OH-terminated amorphous SiO₂ (4.1 OH nm⁻²), band of the Si-O stretch of OH bonded to Si (the lower in wavenumber of 2 such; one mode per cell) at the reacting site before the step O-H* + O-Hf(NEtMe)3* → (O)2Hf(NEtMe)2* + HNEtMe (earlier: Hf(NEtMe)4 binds at O-H and loses NEtMe as HNEtMe), supercell cross-section 1.5 nm² by DFT (PBEsol) (remark: not checked against measurements; one small patch, and a learned potential made the glass; less sure, as it couples to atoms that were held; rough, from few k-points) => per-cell infrared absorption intensity summed over x and y in the surface plane 400 km/mol